First-principles data

## N on O's site in amorphous InGaZnO4 of low density (4.75 g/cm³), at an O site originally bonded to Ga at 1.82 Å, In at 2.15 Å, In at 2.16 Å, Fermi level at the conduction band minimum, against ½N2 and ½O2
HISS results
remark: a learned potential made the glass; not checked against measurements, and a related check on crystals missed; a single hole may be bound too weakly; one site in one model
defect formation energy, q = 0: 4.61 eV

## the reaction CH3NC(CH2)NCH3* → CH3NC(CH2)NCH2* + H* on Ru(10-11)
rev-vdW-DF2 results
r(C···H) of the scissile bond in the transition structure: 1.52 Å
TS imaginary mode frequency with a frozen slab (absolute value): 892 cm^-1
net charge on the adsorbate at the saddle point (Bader partitioning): -0.82 e
zero-point energy contribution to the forward activation barrier: -0.15 eV

## amorphous HfO2 with 6.7 OH per nm², reaction O-[C4H12NSi]* + HfCp2Me2 → O-Hf(C5H5)2Me* + [C4H12NSi]Me (HfCp2Me2 = bis(cyclopentadienyl)dimethylhafnium) at a full inhibitor layer of bis(dimethylamino)dimethylsilane (bound by SiMe2(NMe2)2 + H* → SiC4H12N* + C2H7N; 1.7 per nm²), 1.19 nm² cell
optB88-vdW//r²SCAN+rVV10 results
remark: not checked against measurements; one patch of a glass that a learned potential made
ΔE_rxn (separated reactants → adsorbed products): -1.07 eV
reaction energy to the fully separated products, referenced to the separated reactants: 0.24 eV

## loss of one H atom from adsorbed CHOH to the surface, forming COH* and H*, on Si-terminated Mo5Si3(110)
rev-vdW-DF2 results
r(C···H) of the scissile bond in the transition structure: 1.62 Å
TS imaginary mode frequency with a frozen slab (absolute value): 700 cm^-1
net charge on the adsorbate at the saddle point (Bader partitioning): -0.55 e
zero-point energy contribution to the forward activation barrier: -0.11 eV

## nitrogen vacancy near the Si3N4/Si(111) interface, 4.2 Å from interface 2 in a-Si3N4, coordinated by 3 Si
DFT-HSE06 results
remark: one site in one model; includes a wider rearrangement of the stack; not converged with the cell's size; this method missed its lab check
defect effective U parameter centered on charge state 0: 0.92 eV

## amorphous SiO2 with 4.1 OH per nm², reaction W(CO)6 → W(CO)5* + CO at a full inhibitor layer of (dimethylamino)trimethylsilane (bound by SiMe3(NMe2) + H* → SiC3H9* + C2H7N; 2.8 per nm²), less one molecule per cell,, 1.45 nm² cell, gas at 10 Pa
transition-state theory on r²SCAN+rVV10 results
remark: not checked against measurements; one patch of a glass that a learned potential made; the slab has a lower form; with estimated vibrations
log10 of the net turnover frequency in s⁻¹ at 150 °C, neglecting competing reactions: -14.1
log10 of the net turnover frequency in s⁻¹ at 250 °C, neglecting competing reactions: -11.5
log10 of the net turnover frequency in s⁻¹ at 350 °C, neglecting competing reactions: -9.7

## adsorbed HCN on Co/Si-terminated CoSi2(110)
rev-vdW-DF2 results
zero-point energy change on adsorption (ΔZPE): 0.07 eV
total net Bader charge summed over the adsorbate atoms: -1.60 e
work function shift on adsorption at 1 adsorbate per 1.21 nm²: -0.06 eV
highest adsorbate normal-mode frequency (harmonic approximation): 2935 cm^-1

## amorphous mixed oxide of indium, gallium and zinc in the atomic proportions 1:3:2, O atom (neighbours Ga at 1.90 Å (which has 5 O), Ga at 1.94 Å (4 O), Zn at 2.18 Å (4 O), In at 2.25 Å (5 O); 1.91 Å from the defect) at an O vacancy (charge +2; the missing O was bonded to 3 Ga; nearest metals Ga at 1.9 Å, Ga at 1.9 Å, Ga at 2.4 Å, Zn at 2.7 Å and Zn at 3.1 Å), 1 eV broadening, energies calibrated against the measured ZnO peak
r²SCAN with a full core hole results
remark: such values missed their lab check; a learned potential made the glass
rising-edge energy at 0.25 Mb in the O K-edge absorption spectrum: 531.94 eV
spectral centroid E_c of the oxygen K-edge absorption in the range 528 to 548 eV: 538.75 eV
X-ray absorption peak energy E_p (O K edge, 1st of 3 peaks): 535.0 eV
photon energy of O K-edge absorption peak 2 of 3: 537.6 eV
E_peak (O K-edge absorption, peak 3 of 3): 547.0 eV

## pair of neutral S and Sr atoms in vacuum, sign convention: + for a positive Sr end, state: lowest found
scalar-relativistic r²SCAN results
dipole moment function μ(R) at R = 1.8 Å: 4.84 D
dipole moment function μ(R) at R = 2 Å: 7.32 D
dipole moment function μ(R) at R = 2.2 Å: 9.16 D

## Mo((CH3)3CN)2Cl2 adsorbed on Mo(110) precovered with 6.8 N per nm², surface cell area 1.75 nm²
RPBE//rev-vdW-DF2 results
remark: the same calculation in rev-vdW-DF2 missed its lab check on clean surfaces; the surface itself rearranges; the layer rearranges into a higher form than its reference, and a lower one may exist; it may split as it lands; an adsorbed state may be short-lived
ΔE_ads relative to the clean surface (positive = weaker adsorption): 2.56 eV

## V_O defect in amorphous In-Ga-Zn oxide, In/Ga/Zn = 1/3/6, N = 154 atoms, sample 7
HSE06 + transition-state theory with r²SCAN prefactors results
remark: a learned potential made the glass; not checked against measurements
log10 of the defect diffusion coefficient in cm²/s at 100 °C, with the Fermi level at the CBM and trapping at charge 0: -32.6
log10 of the defect diffusion coefficient in cm²/s at 200 °C, with the Fermi level at the CBM and trapping at charge 0: -26.1
log10 of the defect diffusion coefficient in cm²/s at 300 °C, with the Fermi level at the CBM and trapping at charge 0: -21.9
log10 of the defect diffusion coefficient in cm²/s at 400 °C, with the Fermi level at the CBM and trapping at charge 0: -18.9

## aqueous [Fe(C2H5O7P2)(OH)(H2O)3]⁻, octahedral, sextet, ligand bound by 2 phosphoryl O, protonated at alcohol O and phosphoryl O; ligand, in any protonation state: 1-hydroxyethane-1,1-diphosphonate
ωB97M-V/SMD//B3LYP-D4 with 12 explicit outer waters results
total charge on the outer waters from IAO population analysis: -0.29 e